Calculated properties

When Cu3Al2 in R-3m is calculated with r2SCAN-L, the DOS near E<sub>F</sub> (about ±0.2 eV) is 0.260 states/eV per atom.
We ran GAM on the (010) surface of Ag3GeS4 in Pmn21 (13.6 Å film) and found that its DOS near E<sub>F</sub> (about ±0.2 eV) is 0.634 states/eV per atom.
When the (10-10) face of hexagonal Pd<sub>6</sub>AlSn<sub>2</sub> in No. 189 (12.1 Å film) is calculated with DFT-PBEsol, the DOS near E<sub>F</sub> (about ±0.2 eV) is 0.365 states/eV per atom.
We ran optB88-vdW on the (010) face of orthorhombic Ag<sub>3</sub>SF<sub>2</sub> in No. 71 (4.9 Å film) and found that its DOS near E<sub>F</sub> (about ±0.2 eV) is 0.264 states/eV per atom.
We ran DFT-r2SCAN on the (110) face of monoclinic PtPd<sub>8</sub>As<sub>2</sub> in No. 12 (11.5 Å film) and found that its DOS near E<sub>F</sub> (about ±0.2 eV) is 0.608 states/eV per atom.
When the (001) surface of Pt3Ge2Si2 in C2/m (10.0 Å film) is calculated with DFT-r2SCAN, the DOS near E<sub>F</sub> (about ±0.2 eV) is 0.376 states/eV per atom.
When tetragonal Ag<sub>5</sub>Cu<sub>4</sub> in No. 139 is calculated with DFT-PBEsol, the DOS near E<sub>F</sub> (about ±0.2 eV) is 0.304 states/eV per atom.
We ran r2SCAN+SOC on the (110) face of cubic ZrTiMoPd in No. 216 (6.8 Å film) and found that its DOS near E<sub>F</sub> (about ±0.2 eV) is 0.928 states/eV per atom.